Task: estimate the DD-PBE0 on HSE06 geometries result for Mg on Zr's site next to Y on Zr's site in monoclinic ZrO2 (space group P21/c) (charge 0, spin 1/2, about C1 symmetry, nucleus: Mg with 6 O at 1.98 to 2.30 Å, part of the defect, 2.3 Å from the atom with the most spin).
Answer: quadrupole coupling eQVzz/h of ²⁵Mg 4.69 MHz and net spin on the atom (in its Voronoi cell) 0.002 electrons

Task: estimate the LC-ωPBE-D3(BJ)/SMD//B3LYP-D4 result for the aqueous cleavage of the Si-O bond of SiF-O at a corner of the prism Si6O9, on the edge between its two triangles, whose other corners bear H (a cluster model of SiO2) by H3PO4 (3 further explicit waters, etchant at 1 mol/L, associative path) (remark: this method missed its lab check; in ωB97M-V/SMD it lies below a neighboring minimum, so is no barrier from that side).
Answer: Gibbs energy of the third transition state relative to the separated reactants (H transfer, 25 °C) 56.4 kJ/mol

Q: What does r²SCAN+rVV10 give for the (0001) face of hexagonal La2O3, initially bare, after each of 3.3 O per nm² is replaced by 2 Cl (1.20 nm² cell) (remark: a rebuilt layer, which a real surface needn't reach)?
A: The shift of the vacuum level from the unmodified surface (against the potential deep in the slab) is 1.66 eV.

Q: What does DFT-LDA give for monoclinic (P21/c) HfO2 with Mg on 3.12% of the cation sites and W on 3.12% of the cation sites (stress-free, one quasi-random Hf30MgWO64 cell) (remark: not checked against measurements)?
A: The mean optical permittivity is 5.05.

Q: What does r²SCAN+rVV10 give for the band of the antisymmetric deformation of CH3 bonded to C (mixed with the antisymmetric deformation of CH3 bonded to N; scissor of CH2 bonded to C and N; 7 modes per cell) at the reacting site after the step N-H* + Hf(NEtMe)4 → N-Hf(NEtMe)3* + HNEtMe on Si(100)-(2×1), with one NH2 and one H on each dimer, and every NH2 on the same side of the row (1.2 nm² cell) (remark: not checked against measurements; the product may have lower forms)?
A: The infrared intensity (per cell, field normal to the surface) is 7.0 km/mol.

Q: What does transition-state theory with Eckart tunneling on PW6B95-D3(BJ)//ωB97X-D3(BJ) give for the gas-phase reaction Al(C2H5)3 + HBr → Al(C2H5)2Br + C2H6 (remark: the same calculation in ωB97M-V missed its lab check on rates; overstated, as the saddle lies below the reactants)?
A: The log10 of the rate constant in cm³ molecule⁻¹ s⁻¹ (100 °C, high-pressure limit) is -12.1, the log10 of the rate constant in cm³ molecule⁻¹ s⁻¹ (200 °C, high-pressure limit) is -12.3, the log10 of the rate constant in cm³ molecule⁻¹ s⁻¹ (300 °C, high-pressure limit) is -12.5 and the log10 of the rate constant in cm³ molecule⁻¹ s⁻¹ (400 °C, high-pressure limit) is -12.5.

Q: What does ωB97M-V//ωB97X-D3(BJ) give for the gas-phase ion-pair formation e⁻ + MnCp(CO)(SMe2) → MnCp(CO)⁻ + Me2S⁺ + e⁻ (remark: not checked against measurements; spin-contaminated)?
A: The thermochemical threshold energy at 0 K is 8.73 eV.

Task: estimate the DFT (r2SCAN) result for an O atom (bonded to 3 Ga; 3.06 Å from the defect) at an O vacancy (charge 0; the missing O was bonded to 1 In and 2 Ga; nearest metals Ga at 1.5 Å, In at 1.8 Å, Ga at 2.3 Å, Ga at 3.2 Å and Ga at 3.4 Å) in amorphous In-Ga oxide (In:Ga = 1:5) (remark: such values missed their lab check; a learned potential made the glass).
Answer: quadrupole coupling C_Q of ¹⁷O 5.33 MHz and field-gradient asymmetry η 0.67

Q: What does RPBE//rev-vdW-DF2 give for the reaction Si2H6* → 2 SiH3* on Si-terminated IrSi(011) (axes b < a < c) precovered with 4.4 PF3 per nm² (1.57 nm² cell) (remark: an adsorbed state may be short-lived; only an estimate, as no saddle converged; further bonds break past the saddle)?
A: The reverse activation barrier from the separately adsorbed products is 1.75 eV.

Q: What does r²SCAN on HSE06 geometries give for a W–vacancy defect pair (W(Hf)–Va(Zr)) in ordered Hf0.5Zr0.5O2 (space group Pc) (polar orthorhombic phase, Hf and Zr in alternate (001) planes, charge -3, spin 1/2, about C1 symmetry, nucleus: W with 7 O at 1.77 to 2.50 Å, part of the defect and with the most spin) (remark: transition-metal guests' couplings missed their lab check; the orbital term is left out, and may be large; the isotropic part lacks core polarization; in a test radical the isotropic part was over 25% off the all-electron value)?
A: The axial ¹⁸³W hyperfine coupling b (A∥ = a + 2b) is -28.7 MHz.

Task: estimate the transition-state theory on RPBE//r²SCAN+rVV10 result for the etch step (*Ge)2(*GeH)Ge(OH) + HBr(g) → (*Ge)2GeBr(OH) + *GeH2 (HBr breaking the Ge-Ge dimer bond) on (OH + H)/Ge(100)-(2×1) (one pair on each dimer, every OH on the same side of the row) (at the Ge that starts bonded to O at 1.80, Ge at 2.44, Ge at 2.45 and Ge at 2.51 Å, whose 2.51 Å bond breaks, 1.28 nm² cell) (remark: r2SCAN+rVV10 missed its lab check on barriers; a higher saddle may lie on the way).
Answer: log10 of the rate of crossing the barrier in s⁻¹ (from the gas at 1 Torr, per free site, 250 °C) -8.7 and log10 of the rate of crossing the barrier in s⁻¹ (from the gas at 1 Torr, per free site, 600 °C) -4.1

Q: What does r²SCAN+rVV10//rev-vdW-DF2 give for Br loss from TiBr4* to give TiBr3* and Br* on the Al-terminated (110) facet of Al3Ti already carrying 17.1 H adatoms per nm² (1.4 nm² cell) (remark: the same calculation in rev-vdW-DF2 missed its lab check on clean surfaces' barriers; the layer rearranges into a higher form than its reference, and a lower one may exist; the search may have missed a lower arrangement of the layer; it binds differently on the clean surface; the clean surface's value is doubtful)?
A: The energy of the transition state less that on the clean surface, both relative to the gas is 1.38 eV.

Q: What does DFT (r2SCAN) give for the Ti_Si substitutional defect at the coincidence-site-lattice interface of Si-terminated CoSi2(111) and Ru(0001) (substituting on the most compressed Si site, one solute atom per 0.86 nm², matched at 7:13 surface cells, rotated by 5.2°, Ru strained by 2% and 2%) (remark: not checked against measurements; an idealized interface, with no sites tried inside the Ru)?
A: The segregation energy from a substitutional site in bulk CoSi2 (negative if bound) is 0.64 eV.

Q: What does TASK give for near-interface Mg_Ga in an a-Al2O3/a-InGaZnO4 stack (0.2 Å into the amorphous InGaZnO4 from interface 2, at a site bonded to 5 O) (remark: one site in one model; shallow levels aren't counted)?
A: The stable charge with the Fermi level at the VBM of amorphous InGaZnO4 is 1 e and the stable charge with the Fermi level at the CBM of amorphous InGaZnO4 is -1 e.

Task: estimate the r²SCAN ΔSCF on r²SCAN+rVV10 geometries result for a Si atom (in C7H20NSi, which has no bond to the surface; bonded to 3 C and N) of reacted SiMe3(NEt2) (turned into C7H20NSi (with H from the slab, with no bond to the surface)) on hydroxylated anatase TiO2(001), with 4.7 terminal OH per nm² (coverage 0.78 per nm²) (remark: its lab check passed, but had no case like this; the real surface's full reconstruction is left out; other products may be lower).
Answer: core-level Si 2p3/2 binding energy (from the vacuum level of the adsorbate-free surface, calibrated to one measured line) 107.29 eV

Q: What does DFT (r2SCAN) give for interstitial hydrogen in amorphous In2O3 (charge +1, as a hydroxyl whose O is bonded to In at 2.22 Å, In at 2.30 Å, In at 2.38 Å, with the next O 1.86 Å from H) (remark: a learned potential made the glass; this method's wavenumbers just missed their lab check)?
A: The harmonic O-H stretch wavenumber is 3451 cm-1, the O-H bond length is 0.980 Å and the Bader charge of H is 0.58 e.

Task: estimate the r²SCAN with a full core hole result for an O atom (neighbours Ga at 1.85 Å (which has 5 O), In at 2.11 Å (6 O), In at 2.20 Å (6 O)) in amorphous mixed oxide of indium, gallium and zinc in the atomic proportions 3:2:1 (defect-free, quenched sample 7, 1 eV broadening, energy scale calibrated to ZnO's measured peak) (remark: such values missed their lab check; a learned potential made the glass).
Answer: onset of the O K-edge absorption (where the cross-section reaches 0.25 Mb) 531.40 eV, centroid of the O K-edge absorption (over 528 to 548 eV) 538.58 eV, peak energy of the O K-edge absorption (1st of 2 peaks) 533.9 eV and peak energy of the O K-edge absorption (2nd of 2 peaks) 538.3 eV

Q: What does r²SCAN+rVV10 on r²SCAN geometries give for an extra Ni atom in densified amorphous SiO2 (charge 0, mean over cells) (remark: not checked against measurements; the glass is a bond-switching model; an electronic state is unsure)?
A: The barrier to migrate 10 Å from its lowest site is 1.82 eV.

Q: What does HSE06 ΔSCF on r²SCAN+rVV10 geometries give for a surface Al atom (bonded to 5 O, and to F of the adsorbate; level with the adsorbate-free surface's top heavy atom) beside reacted HF (split into F (on Al) and H (on O)) on bare, unpassivated (1-102) surface of the α polymorph of Al2O3 (coverage 0.82 per nm²) (remark: its lab check passed, but had no case like this; other products may be lower)?
A: The core-level Al 2p3/2 binding-energy shift (relative to the substrate's own line) is 0.09 eV.

Task: estimate the ωB97M-V//ωB97X-D3(BJ) result for gaseous NbF5(NCMe) (name: (acetonitrile)pentafluoroniobium) (remark: not checked against measurements; the ion may have a lower form).
Answer: adiabatic electron affinity (the anion is in loosely held pieces) 1.61 eV

Q: What does ωB97M-V/C-PCM//B3LYP-D4 give for the aqueous cleavage of the Si-C bond of Si(OSiH3)(OH)2-CH3 (a cluster model of a low-k organosilicate) by two HF (3 further explicit waters, etchant at 1 mol/L, its parts already together, an alternative to the lowest path found, associative path) (remark: this method missed its lab check)?
A: The Gibbs energy barrier at 25 °C (largest rise from the reactants or any minimum reached first) is 180.2 kJ/mol.

Task: estimate the DFT-LDA result for a rocksalt-structured MgO/ZnO superlattice with (001) interfaces (3 and 1 cation planes in turn, stress-free, space group P4/mmm) (remark: not checked against measurements).
Answer: calculated band gap 2.8 eV

Q: What does RPBE on rescaled r²SCAN geometries give for the B interstitial (B(i)) in ScAl intermetallic (space group Pm-3m) (most stable site, B next to 2 Al and 4 Sc, B taken from B2H6 with release of H2) (remark: not checked against measurements)?
A: The solution energy (without zero-point energy) is 1.01 eV and the solution energy (with zero-point energy from r2SCAN) is 0.70 eV.

Task: estimate the DD-PBE0 on HSE06 geometries result for Ga on As's site next to Ga on As's site in zinc-blende GaAs (space group F-43m) (charge +1, spin 1/2, about Cs symmetry, nucleus: Ga with 5 Ga at 2.38 to 2.91 Å, part of the defect, 2.91 Å from the atom with the most spin) (remark: the ground state is unsure).
Answer: net spin on the atom (in its Voronoi cell) -0.007 electrons